Computed values

Formula & Symmetry & Case & Theory & Eb for (Sc_Hf-Zr_Hf)^{0} from Sc_Hf^{0} + Zr_Hf^{0} (> 0 is attractive) [eV] & Eb for (Sc_Hf-Zr_Hf)^{-} from Sc_Hf^{-} + Zr_Hf^{0} (> 0 is attractive) [eV] \\
\hline
HfO2 & Pca21 & Sc on Hf's site next to Zr on Hf's site & r2SCAN & 0.01 & 0.02 \\